DFT results

- CdHgZn2S4 (space group Fmm2): r2SCAN meta-GGA energy relative to the ordered I4̄ structure 12.33 meV atom⁻¹
- Cu₂InBSe₄ (space group Aem2, No. 39): optPBE-vdW (remark: doubtful: it includes the strain energy of another functional's geometry) energy relative to the ordered I4̄ structure 26.86 meV atom⁻¹